First-principles data

Q: What does ωB97M-V//ωB97X-D3(BJ) give for dissociative electron attachment to gas-phase TaH$_{2}$Cl$_{2}$ yielding H⁻ and TaHCl$_{2}$ (remark: not checked against measurements)?
A: The 0 K thermochemical threshold energy is 2.25 eV.

Q: What does ωB97X-D3(BJ) give for the protonolysis reaction MoO$_{2}$Cl$_{2}$(g) + N$_{2}$H$_{4}$(g) → MoO$_{2}$(NH$_{2}$NH)Cl(g) + HCl(g)?
A: The length of the new molybdenum–nitrogen bond in the first reaction product is 1.94 Å, the Mayer bond order of the new Mo-N bond in the first product is 1.21, the Hirshfeld atomic charge of molybdenum in product 1 is 0.87 e, the interatomic distance R(H-Cl) of the newly created bond in the second product is 1.28 Å and the Mayer bond index for the H-Cl bond formed in the second product is 0.99.

Q: What does DD-PBE0 + transition-state theory with r2SCAN prefactors give for hydrogen interstitial in a-Ga$_{2}$O$_{3}$ (sample #5, 180 atoms) (remark: a learned potential made the glass; the activation energy is too high, to judge by measurements; the highest saddle's energy is only estimated)?
A: The log₁₀(D / cm² s⁻¹) in charge state +1 at 100 °C is -20.2, the log₁₀(D / cm² s⁻¹) in charge state +1 at 200 °C is -16.2, the log₁₀(D / cm² s⁻¹) in charge state +1 at 300 °C is -13.6 and the log₁₀(D / cm² s⁻¹) in charge state +1 at 400 °C is -11.8.

Task: estimate the RPBE//rev-vdW-DF2 result for the reaction SiH3Br* → SiH2Br* + H* on Si-terminated Mo3Si(110) (remark: not checked against measurements).
Answer: surface reaction energy ΔE, each adsorbate in its own cell 0.27 eV

Q: What does ωB97M-V//ωB97X-D3(BJ) give for the gas-phase ion-pair formation e⁻ + GaMe3(OMe2) → GaMe2(OMe2)⁺ + CH3⁻ + e⁻ (remark: not checked against measurements)?
A: The 0 K thermochemical threshold energy is 8.13 eV.

Q: What does r²SCAN give for a pair made of a boron-for-silicon substitution and a nitrogen-for-carbon substitution in 4H-SiC (P6$_{3}$mc) (4H polytype, charge 0, on the Si site with 4 C at 1.89 to 1.90 Å and the C site with 4 Si at 1.88 to 1.90 Å, atom: B with 3 C at 1.66 Å, part of the defect)?
A: The QTAIM atomic charge of B in the ground state is 1.79 e.

Q: What does HSE06 on r2SCAN geometries give for an In atom (bonded to 6 O; 3.96 Å from the defect) at an O vacancy holding one H (charge +1; as H on metal; the missing O was bonded to 3 In; nearest metals In at 1.9 Å, In at 2.2 Å, In at 2.8 Å, In at 3.3 Å and In at 3.6 Å) in amorphous indium gallium zinc oxide with an atomic ratio of In:Ga:Zn = 10:1:1 (remark: such values missed their lab check, which had only other elements; a learned potential made the glass)?
A: The ¹¹⁵In NQCC (C_Q) is 173 MHz.

Task: estimate the rev-vdW-DF2 on r2SCAN+rVV10 geometries result for one He atom on free-standing monolayer 1H-MoS2 with one Mo vacancy (remark: r2SCAN+rVV10 missed its lab check on the few such cases measured; partly strain, at r2SCAN+rVV10's lattice constant).
Answer: E$_{TS}$ − E$_{sheet}$ − E$_{gas}$ for permeation 1.37 eV, permeation barrier height E(TS) − E(physisorbed) 1.38 eV and ΔE‡ (in-pore well → highest point of the path through) 0.64 eV

Q: What does harmonic transition-state theory on rev-vdW-DF2 give for the elementary step Ru(CH$_{3}$C(CH$_{2}$)CHC(CH$_{2}$)CH$_{2}$)(ads) → Ru(ads) + CH$_{3}$C(CH$_{2}$)CHC(CH$_{2}$)CH$_{2}$(ads) on the Ru(10$\bar{1}$5) surface (remark: this method missed its lab check on barriers; an earlier saddle may be higher; no saddle, and the path may rise further)?
A: The log10 k$_{fwd}$ (s⁻¹) at 200 °C is 6.7, the log10 k$_{fwd}$ (s⁻¹) at 300 °C is 7.7, the log10 k$_{fwd}$ (s⁻¹) at 400 °C is 8.5 and the log10 of the reverse reaction rate per site in s⁻¹ at unit coverages and 300 °C is 6.1.

Q: What does RPBE on r2SCAN+rVV10 geometries give for a single Al adatom on suspended single-layer 1H-MoS$_{2}$ containing one S vacancy in its upper face, at 2% biaxial tension (remark: not checked against measurements; assumes that the spin changes freely)?
A: The top-to-bottom penetration barrier (E$_{b}$) from the as-landed adsorbed state is 3.23 eV and the through-sheet diffusion barrier from below, starting at the landing site is 2.84 eV.

Task: estimate the r²SCAN result for an interstitial hydrogen atom in HfN (Fm$\bar{3}$m) (energetically preferred site, H with 4 Hf and 4 N neighbors).
Answer: smallest ħω of the three localized H modes in a rigid host lattice 184 meV, H LVM energy (middle of 3 modes, fixed host) 184 meV and ħω_max of the three H modes (fixed host) 184 meV

Task: estimate the harmonic transition-state theory on optB88-vdW//rev-vdW-DF2 result for SiCl$_{2}$CH$_{2}$CHCH$_{2}$* dissociation into CH$_{2}$CHCH$_{2}$* and SiCl$_{2}$* on the Co/Si-terminated CoSi(100) surface (remark: the same calculation in rev-vdW-DF2 missed its lab check on barriers).
Answer: log10 k$_{fwd}$ (s⁻¹) at 200 °C 3.4, log10 k$_{fwd}$ (s⁻¹) at 300 °C 5.1, log10 k$_{fwd}$ (s⁻¹) at 400 °C 6.2 and log10 of the reverse reaction rate per site in s⁻¹ at unit coverages and 300 °C 8.9